First-principles data

crystal & space group & system & experimental value & method & result \\
\hline
Al$_2$Ba$_6$Te$_3$O$_{18}$ & Immm & - & - & r2SCAN meta-GGA & crystal density 6.56 g/cm3; formation energy ΔE$_{cp}$ relative to the most competing phases 46 meV/atom; cohesive energy (E$_{coh}$) 5.10 eV/atom \\
Dy$_2$O$_3$ & R$\bar{3}$c & - & Dy2O3 (hexagonal): density 8.012 g/cm³ & r2SCAN meta-GGA & crystal density 8.54 g/cm3; formation energy ΔE$_{cp}$ relative to the most competing phases 50 meV/atom \\
Sr5La2Pd17 & Cmm2 & - & - & r2SCAN meta-GGA & crystal density 8.84 g/cm3; formation energy ΔE$_{cp}$ relative to the most competing phases 21 meV/atom; cohesive energy (E$_{coh}$) 4.28 eV/atom; Fermi-level density of states 0.40 per eV per atom \\
AgHIF & Cmc2$_1$ & - & - & r²SCAN+rVV10 & crystal density 5.20 g/cm3; formation energy ΔE$_{cp}$ relative to the most competing phases 23 meV/atom; cohesive energy (E$_{coh}$) 2.91 eV/atom \\
Pt$_3$Ni$_5$ & Cmmm & - & - & r2SCAN meta-GGA & crystal density 14.54 g/cm3; formation energy ΔE$_{cp}$ relative to the most competing phases 13 meV/atom; cohesive energy (E$_{coh}$) 5.14 eV/atom; Fermi-level density of states 1.24 per eV per atom \\
Ga$_{15}$CaSb$_{15}$Te & R3m & - & - & r²SCAN+rVV10 & crystal density 5.38 g/cm3; formation energy ΔE$_{cp}$ relative to the most competing phases 84 meV/atom; cohesive energy (E$_{coh}$) 3.09 eV/atom \\
Ir$_3$Os$_3$Re & P6$_3$/m & - & - & r2SCAN meta-GGA & crystal density 22.37 g/cm3; formation energy ΔE$_{cp}$ relative to the most competing phases 9 meV/atom; cohesive energy (E$_{coh}$) 7.71 eV/atom; Fermi-level density of states 0.70 per eV per atom \\
LiVO$_4$H$_2$ & C2 & - & - & r²SCAN+rVV10 & crystal density 2.45 g/cm3; formation energy ΔE$_{cp}$ relative to the most competing phases 49 meV/atom; cohesive energy (E$_{coh}$) 4.78 eV/atom \\
SrNaP & P$\bar{6}$2m & - & - & r2SCAN meta-GGA & crystal density 3.09 g/cm3; formation energy ΔE$_{cp}$ relative to the most competing phases -81 meV/atom; cohesive energy (E$_{coh}$) 3.07 eV/atom \\
Hf$_2$PbBaO$_6$ & R3 & - & - & r2SCAN meta-GGA & crystal density 9.18 g/cm3; formation energy ΔE$_{cp}$ relative to the most competing phases 14 meV/atom; cohesive energy (E$_{coh}$) 6.68 eV/atom \\
CsIr2Ge2 & I4/mmm & - & - & r2SCAN meta-GGA & crystal density 8.80 g/cm3; formation energy ΔE$_{cp}$ relative to the most competing phases 22 meV/atom; cohesive energy (E$_{coh}$) 4.85 eV/atom; Fermi-level density of states 0.54 per eV per atom \\
Ac$_2$SbTe & P4/mmm & - & - & r²SCAN+rVV10 & crystal density 7.71 g/cm3; formation energy ΔE$_{cp}$ relative to the most competing phases 8 meV/atom; cohesive energy (E$_{coh}$) 4.92 eV/atom; Fermi-level density of states 0.37 per eV per atom \\
LaNaSe$_2$ & R$\bar{3}$m & - & - & r²SCAN+rVV10 & crystal density 4.74 g/cm3; formation energy ΔE$_{cp}$ relative to the most competing phases -44 meV/atom; cohesive energy (E$_{coh}$) 4.70 eV/atom \\
Ni$_2$La$_2$Si & Cmcm & - & - & DFT (PBEsol) & crystal density 6.72 g/cm3; formation energy ΔE$_{cp}$ relative to the most competing phases 87 meV/atom; Fermi-level density of states 0.71 per eV per atom \\
Al$_4$GaTi$_2$Ge & C2/m & - & - & r2SCAN meta-GGA & crystal density 4.62 g/cm3; formation energy ΔE$_{cp}$ relative to the most competing phases -1 meV/atom; cohesive energy (E$_{coh}$) 4.24 eV/atom; Fermi-level density of states 0.27 per eV per atom \\
IrCo$_3$Ge$_3$Sb$_6$Se$_3$ & R3 & - & - & r²SCAN+rVV10 & crystal density 7.71 g/cm3; formation energy ΔE$_{cp}$ relative to the most competing phases 86 meV/atom; cohesive energy (E$_{coh}$) 3.95 eV/atom \\
Hg$_2$CrV$_6$ & I4/mmm & - & - & r2SCAN meta-GGA & crystal density 9.22 g/cm3; formation energy ΔE$_{cp}$ relative to the most competing phases 76 meV/atom; cohesive energy (E$_{coh}$) 3.53 eV/atom; Fermi-level density of states 0.80 per eV per atom \\
W$_4$Bi$_{11}$LuTe$_4$O$_{42}$ & P1 & - & - & r²SCAN+U & crystal density 8.86 g/cm3; formation energy ΔE$_{cp}$ relative to the most competing phases 14 meV/atom \\
CaCd3S4 & Pm-3m & - & - & r2SCAN meta-GGA & crystal density 5.00 g/cm3; formation energy ΔE$_{cp}$ relative to the most competing phases 80 meV/atom; cohesive energy (E$_{coh}$) 3.28 eV/atom \\
Rh$_2$ThAs & P2$_1$/c & - & - & r²SCAN+rVV10 & crystal density 11.29 g/cm3; formation energy ΔE$_{cp}$ relative to the most competing phases 46 meV/atom; cohesive energy (E$_{coh}$) 6.27 eV/atom; Fermi-level density of states 0.41 per eV per atom \\
Bi$_2$Se$_2$S & P$\bar{3}$c1 & - & - & rev-vdW-DF2 & crystal density 6.88 g/cm3; formation energy ΔE$_{cp}$ relative to the most competing phases 13 meV/atom \\
β-NiS & - & non-spin-polarized & NiS (millerite, R3m): cohesive energy 4.12 eV per atom; NiS (rhombohedral, R3m): density 5.5 g/cm³ & r2SCAN meta-GGA & crystal density 5.54 g/cm3; cohesive energy (E$_{coh}$) 4.23 eV/atom; Fermi-level density of states 0.458 per eV per atom \\
Zn$_2$Be$_4$Na$_3$K$_3$P$_6$ & C2/m & - & - & r2SCAN meta-GGA & crystal density 2.50 g/cm3; formation energy ΔE$_{cp}$ relative to the most competing phases 19 meV/atom; cohesive energy (E$_{coh}$) 3.04 eV/atom \\
Hg3Ga2S6 & P21 & no spin & - & r2SCAN meta-GGA & crystal density 5.92 g/cm3; cohesive energy (E$_{coh}$) 2.73 eV/atom \\
WBa$_3$O$_6$ & P2$_1$/c & - & - & r2SCAN meta-GGA & crystal density 6.77 g/cm3; formation energy ΔE$_{cp}$ relative to the most competing phases 27 meV/atom; cohesive energy (E$_{coh}$) 6.03 eV/atom \\
Ta4SbSe & Pmma & - & - & r2SCAN meta-GGA & crystal density 12.31 g/cm3; formation energy ΔE$_{cp}$ relative to the most competing phases 31 meV/atom; cohesive energy (E$_{coh}$) 6.48 eV/atom; Fermi-level density of states 0.33 per eV per atom \\
Nb$_2$AgF$_{12}$ & P$\bar{1}$ & - & - & r²SCAN+rVV10 & crystal density 4.22 g/cm3; formation energy ΔE$_{cp}$ relative to the most competing phases -5 meV/atom; cohesive energy (E$_{coh}$) 4.79 eV/atom \\
SnSr$_3$I$_2$ & C2/m & - & - & r²SCAN+rVV10 & crystal density 4.37 g/cm3; cohesive energy (E$_{coh}$) 3.37 eV/atom \\
Mo$_2$NdRbO$_8$ & Pbcn & - & - & r2SCAN meta-GGA & crystal density 4.47 g/cm3; formation energy ΔE$_{cp}$ relative to the most competing phases -36 meV/atom \\
Pd$_{10}$CoFe & P3m1 & - & - & r2SCAN meta-GGA & crystal density 11.22 g/cm3; formation energy ΔE$_{cp}$ relative to the most competing phases 30 meV/atom; cohesive energy (E$_{coh}$) 4.25 eV/atom; Fermi-level density of states 1.01 per eV per atom \\
PbAl$_7$Ga$_8$As$_{15}$S & Cm & - & - & HSE06 hybrid DFT & crystal density 4.67 g/cm3; formation energy ΔE$_{cp}$ relative to the most competing phases 59 meV/atom \\
SnGeTeSe & Pmc21 & - & - & optB86b-vdW & crystal density 6.02 g/cm3 \\